Within HSE06, Ba₂S₂Se₂Sn (space group P2₁/m) is found to have a mean bond length between the Sn site and its 4 nearest neighbours of 2.447 Å.
BaSrSnS₄ (barium strontium tin sulfide) (space group P2₁/m) was studied in HSE06, where its mean bond length between the Sn site and its 4 nearest neighbours equals 2.374 Å.